Calculated properties

We ran PBEsol on HSE06 geometries on a defect pair of a carbon-on-oxygen substitution and a chlorine-on-oxygen substitution in monoclinic O2Zr [P21/c] (charge -2, spin 1/2, on the O site with 4 Zr at a mean 2.21 Å and the O site with 3 Zr at a mean 2.09 Å, about C1 symmetry, nucleus: Zr with 7 O at 2.02 to 2.31 Å, 3.27 Å from the atom with the most spin) (remark: hardly checked against measurements for such a metal; the orbital term is left out, and may be large; the isotropic part lacks core polarization) and found that its axial ⁹¹Zr hyperfine coupling b (A∥ = a + 2b) is -0.84 MHz.